crystal & space group & case & theory & remark & result \\
\hline
SiH2I2* → SiH2I* + I* elementary reaction on Si-terminated TaSi2 ((10-12) facet) with an I precoverage of 6.5 per nm² & - & lateral cell area: 1.53 nm² & optB88-vdW//rev-vdW-DF2 & not checked against measurements; the surface itself rearranges; an adsorbed state may be short-lived; it may split as it lands; the layer rearranges into a higher form than its reference, and a lower one may exist; the search may have missed a lower arrangement of the layer & reaction energy for separately adsorbed reactants and products 1.61 eV \\
clean Cu(111) surface after addition of 18.2 N/nm² & - & recoil ejection of N from the surface, outermost surface N, 4-fold coordinated to Cu, one run after a 6.513 eV kick straight out along the normal, lateral cell area 0.66 nm², 0 K & r²SCAN molecular dynamics & - & normal kinetic energy of the N atom at 5.82 fs 5.56 eV; normal kinetic energy of the N atom at 12.54 fs 3.51 eV; normal kinetic energy of the N atom at 19.73 fs 1.97 eV; normal kinetic energy of the N atom at 31.34 fs 1.15 eV; normal kinetic energy of the N atom at 45.14 fs 0.86 eV; normal kinetic energy of the N atom at 60.3 fs 0.73 eV \\
wurtzite GaN & - & substitutional Mo on the Ga site (MoGa), charge +1, spin 1, about C3v symmetry, nucleus: N with 1 Mo at 1.97 Å and 3 Ga at 1.98 to 1.99 Å, 1.97 Å from the atom with the most spin, mean of 3 alike & r²SCAN on HSE06 geometries & in a test radical the isotropic part was over 25% off the all-electron value & ¹⁴N isotropic hyperfine coupling constant -0.52 MHz; axial part b of the ¹⁴N hyperfine interaction (A∥ = a_iso + 2b) -0.76 MHz \\
Si(100)-(2×1), with one NH2 and one H on each dimer, and every NH2 on the same side of the row & - & band of the rock of CH2 bonded to C and N (mixed with the rock of CH3 bonded to C; one mode per cell) at the reacting site after the step N-H* + Hf(NEtMe)4 → N-Hf(NEtMe)3* + HNEtMe, 1.2 nm² cell & r²SCAN+rVV10 & not checked against measurements; the product may have lower forms & infrared intensity per cell for polarization perpendicular to the surface 0.0 km/mol \\
beta-Si3N4 & P63/m & Re on Si's site, charge +2, spin 1/2, about Cs symmetry, nucleus: N with 2 Si at 1.78 to 1.80 Å and 1 Re at 1.84 Å, 1.84 Å from the atom with the most spin, mean of 2 alike & PBEsol on HSE06 geometries & - & ¹⁴N isotropic hyperfine coupling constant -2.95 MHz; axial part b of the ¹⁴N hyperfine interaction (A∥ = a_iso + 2b) 1.71 MHz; e²Qq/h (¹⁴N) 0.60 MHz; integrated spin magnetization in the atom's Voronoi volume 0.031 electrons \\
solid Cr(tmeda)(BH4)2 & - & molecular solid, C2/c, 2 f.u. per primitive cell & rev-vdW-DF2 & this method missed its lab check on differences between like compounds; melting and decomposition are ignored; this method overstates metal-organics' vapor pressures, on average over tenfold; this functional's sublimation energies depend on the pseudopotentials & decadic logarithm of the saturation pressure p_sat in Pa at 25 °C -10.2; decadic logarithm of the saturation pressure p_sat in Pa at 250 °C 0.9; decadic logarithm of the saturation pressure p_sat in Pa at 300 °C 2.2; decadic logarithm of the saturation pressure p_sat in Pa at 350 °C 3.2; temperature giving 1 Torr saturation vapor pressure over the solid 571 K \\
β-Ga2O3 & - & O self-interstitial (O_i), total magnetic moment 1 μB for q = +1 and 0 μB for q = 0 & HISS & such values missed their lab check & luminescence band width at 0 K for capture of an electron by the defect with charge +1 0.62 eV \\
the reaction CH3OH* → CH3O* + H* on Ir(111) precovered with 1.9 (MeCp) per nm² & - & 1.61 nm² cell & optB88-vdW//rev-vdW-DF2 & the same calculation in rev-vdW-DF2 missed its lab check on clean surfaces' barriers & forward activation barrier from the adsorbed reactant 0.67 eV; E_a of the reverse step, with the products adsorbed apart as the reference 0.59 eV \\